At the r²SCAN level, Rh2ZrSi (Cmcm, #63) shows an interband ε2 (0.5 eV) of 37, an interband ε2 (0.75 eV) of 34, an interband ε2 (1 eV) of 31, an interband ε2 (1.25 eV) of 31, an interband ε2 (1.5 eV) of 27 and an interband ε2 (2 eV) of 25.